{"compound": "4H-SiC (P63mc) with Ga on 1.56% of the C sites (7.6×10²⁰ cm⁻³)", "system": "periodic array of neutral dopants, site beside 4 Si (hexagonal), at the undoped r2SCAN lattice, site symmetry 3m, no spin-orbit coupling", "method": "TASK on r2SCAN geometries", "remark": "not checked against measurements; another form is close in energy, and other methods may prefer it", "Ga contribution to the conduction band minimum [%]": 1.9, "Ec(minority spin) − Ec(majority spin) [eV]": 0.009}